gas-phase reaction ZrF3 → ZrF2 + F; a collision-limit estimate on ωB97M(2)//PBE0-D3(BJ) with Lindemann falloff (remark: not checked against measurements; a ground state's spin is unsure); log10 of the upper limit to the rate constant in s⁻¹ at 300 °C in 100 Pa of N<sub>2</sub> -46.5
(21-31) twin in hcp Ru doped with Mo at the boundary, 1 solute atom per 0.93 nm²; RPBE (remark: only its sign in r2SCAN was checked against measurements); Rice-Wang change in cleavage work per impurity atom (negative when embrittling), impurity left in place on cleavage 0.21 eV
polar orthorhombic (Pca21) Hf0.5Zr0.5O2 with Sr on 3.12% of the cation sites and compensating vacancies on 1.56% of the O sites, stress-free, one quasi-random Zr16Hf15SrO63 cell; r²SCAN+rVV10 (remark: not checked against measurements); ⟨ε<sub>∞</sub>⟩ 4.84
4H-SiC, Ti<sub>i</sub> defect, 4H polytype, charge +3, spin 1/2, about Cs symmetry, nucleus: Si with 4 C at 1.77 to 2.04 Å and 1 Ti at 2.31 Å, 2.31 Å from the atom with the most spin, mean of 2 alike; DD-PBE0 on HSE06 geometries; integrated spin magnetization in the atom's Voronoi volume 0.013 electrons
amorphous TiO2 with 4.1 OH per nm², reaction [C5H13O2Si]* + Ru(tmm)(CO)3 → [C5H13O2Si]Ru(tmm)(CO)2* + CO (Ru(tmm)(CO)3 = tricarbonyl(trimethylenemethane)ruthenium) at a full inhibitor layer of trimethoxy(propyl)silane (bound by Si(nPr)(OMe)3 + H* → SiC5H13O2* + CH4O; 2.0 per nm²), 1.46 nm² cell, gas at 10 Pa; transition-state theory on ωB97M-V//r²SCAN+rVV10 (remark: not checked against measurements; one patch of a glass that a learned potential made; with estimated vibrations); E<sub>a</sub>,des of the gaseous product at 250 °C (Arrhenius) 0.20 eV; log10[k<sub>des</sub>(product) (s⁻¹)] at 250 °C 12.4
diamond cubic Si in Fd-3m, N on Si's site, neutral, 1 unpaired electron, N relaxed off the site, 1e20 defects/cm³; r²SCAN + T-matrix and Boltzmann transport (remark: this method missed its lab check; leaves out scattering by the defect's spin or reorientation); average phonon-defect scattering rate at 1 THz due to the mass difference only 0.0065 ns⁻¹; average phonon-defect scattering rate at 1.5 THz due to the mass difference only 0.034 ns⁻¹; average phonon-defect scattering rate at 2 THz due to the mass difference only 0.11 ns⁻¹; average phonon-defect scattering rate at 3 THz due to the mass difference only 0.75 ns⁻¹; average phonon-defect scattering rate at 4 THz due to the mass difference only 4.6 ns⁻¹; average phonon-defect scattering rate at 6 THz due to the mass difference only 17 ns⁻¹
gas-phase dissociative ionization e⁻ + SiMe2(NC4H8) → SiMe(NC4H8)⁺ + CH3 + 2 e⁻, ligand: pyrrolidino; PBE0-D3(BJ)//ωB97X-D3(BJ) (remark: not checked against measurements); minimum energy thermochemically required for the reaction at 0 K 9.43 eV
amorphous phase of In-Ga-Zn-O with 3:1:2 cation stoichiometry, In atom (bonded to 6 O at 2.06 to 2.53 Å), defect-free, melt-quenched sample 6; r²SCAN with semicore states (remark: such values missed their lab check, which had only other elements; a learned potential made the glass); ¹¹⁵In quadrupolar coupling constant C_Q -124 MHz